Simulation summary

r2SCAN+rVV10 gives ZnSc₂N (space group P6₃/mmc, #194) a density of 4.50 g/cm³, a signed distance to the hull of all other phases (positive above) of 171 meV/atom, an atomisation energy per atom of 4.89 eV atom⁻¹ and a D(E_F) of 0.61 per eV per atom.
r2SCAN+U gives BiZn₂FeTi₂P₆O₂₄ (space group R3, #146) a density of 3.97 g/cm³ and a signed distance to the hull of all other phases (positive above) of 61 meV/atom.
r2SCANh gives Ca₁₆Ge₁₅O₄₈C (space group P1̄, #2) a density of 4.99 g/cm³ and a signed distance to the hull of all other phases (positive above) of 137 meV/atom.
r²SCAN gives Ti₆C₃N₂H (space group C2/m, #12) a density of 4.96 g/cm³, a signed distance to the hull of all other phases (positive above) of 19 meV/atom, an atomisation energy per atom of 6.52 eV atom⁻¹ and a D(E_F) of 0.34 per eV per atom.
r²SCAN predicts that La32PN31 (space group Pm-3m) has a density of 6.73 g/cm³, a signed distance to the hull of all other phases (positive above) of 34 meV/atom and an atomisation energy per atom of 5.85 eV atom⁻¹.
r²SCAN gives V₂CrO₅ (space group C2/c, #15) a density of 4.83 g/cm³, a signed distance to the hull of all other phases (positive above) of 9 meV/atom and an atomisation energy per atom of 5.97 eV atom⁻¹.
r2SCAN+U+rVV10 gives WNiCa₂O₆ (space group P2₁/c, #14) a density of 6.11 g/cm³ and a signed distance to the hull of all other phases (positive above) of -13 meV/atom.
r²SCAN gives TiBi₇Si₈O₂₈ (space group P1, #1) a density of 6.24 g/cm³, a signed distance to the hull of all other phases (positive above) of 70 meV/atom and an atomisation energy per atom of 5.47 eV atom⁻¹.
In the lab, InSb (F-43m) shows a density of 5.775 g/cm³ (298 K). PBEsol gives zinc-blende InSb (space group F-43m) a density of 5.67 g/cm³, a signed distance to the hull of all other phases (positive above) of -69 meV/atom and a D(E_F) of 0.00 per eV per atom.
r²SCAN gives TiSi₂O₆ (space group C2, #5) a density of 2.59 g/cm³, a signed distance to the hull of all other phases (positive above) of 52 meV/atom and an atomisation energy per atom of 6.50 eV atom⁻¹.
r²SCAN predicts that Al₆MgO₁₀ (space group Cm, #8) has a density of 3.63 g/cm³, a signed distance to the hull of all other phases (positive above) of 38 meV/atom and an atomisation energy per atom of 6.29 eV atom⁻¹.
r²SCAN gives BeTa₅₄ (space group P4/mmm, #123) (NSP calculation) a density of 16.45 g/cm³, an atomisation energy per atom of 7.84 eV atom⁻¹ and a D(E_F) of 1.164 per eV per atom.
r²SCAN gives VZn₂BiO₆ (space group Pnma, #62) a density of 6.14 g/cm³, a signed distance to the hull of all other phases (positive above) of 14 meV/atom and an atomisation energy per atom of 4.58 eV atom⁻¹.
r²SCAN predicts that Fe₅P₄O₁₆ (space group P1̄, #2) has a density of 3.82 g/cm³, a signed distance to the hull of all other phases (positive above) of 24 meV/atom and an atomisation energy per atom of 5.33 eV atom⁻¹.
r²SCAN predicts that Sc5Pd4Si6 (space group Immm) has a density of 5.46 g/cm³, a signed distance to the hull of all other phases (positive above) of -55 meV/atom, an atomisation energy per atom of 5.30 eV atom⁻¹ and a D(E_F) of 0.30 per eV per atom.
r²SCAN predicts that Ni₂CoTi (space group P4/mmm, #123) has a density of 8.18 g/cm³, a signed distance to the hull of all other phases (positive above) of 34 meV/atom, an atomisation energy per atom of 5.02 eV atom⁻¹ and a D(E_F) of 0.43 per eV per atom.
r²SCAN gives Co₆Mn₅Ge (space group Immm, #71) a density of 8.45 g/cm³, a signed distance to the hull of all other phases (positive above) of 46 meV/atom, an atomisation energy per atom of 4.20 eV atom⁻¹ and a D(E_F) of 0.53 per eV per atom.
In the lab, NaBiO3 (R-3) shows a density of 6.5 g/cm³ (given as relative density). r²SCAN predicts that ilmenite NaBiO3 (space group R-3) has a density of 6.49 g/cm³ and an atomisation energy per atom of 3.65 eV atom⁻¹.
r2SCAN+D4 predicts that Sb₄SeS₂ (space group R3̄m, #166) has a density of 5.49 g/cm³, a signed distance to the hull of all other phases (positive above) of 72 meV/atom and a D(E_F) of 0.03 per eV per atom.
Experimentally, Ni (Fm-3m) has a density of 8.9 g/cm³ (fibre) and a cohesive energy of 4.46 eV per atom. r2SCAN+rVV10 predicts that Ni (space group Fm-3m) (no spin) has a density of 9.48 g/cm³, an atomisation energy per atom of 4.79 eV atom⁻¹ and a D(E_F) of 3.385 per eV per atom.
r²SCAN gives Zr2Sb2H (space group P-4m2) a density of 7.34 g/cm³, a signed distance to the hull of all other phases (positive above) of 127 meV/atom, an atomisation energy per atom of 4.41 eV atom⁻¹ and a D(E_F) of 0.33 per eV per atom.
r²SCAN gives T2-Nb₅SiB₂ a density of 7.52 g/cm³, a signed distance to the hull of all other phases (positive above) of -25 meV/atom, an atomisation energy per atom of 6.88 eV atom⁻¹ and a D(E_F) of 0.37 per eV per atom.
r²SCAN gives InSiS3 (space group P-31m) a density of 3.46 g/cm³, a signed distance to the hull of all other phases (positive above) of 12 meV/atom and an atomisation energy per atom of 3.90 eV atom⁻¹.
r²SCAN predicts that HoRbO₂ (space group R3̄m, #166) has a density of 6.98 g/cm³ and a signed distance to the hull of all other phases (positive above) of -110 meV/atom.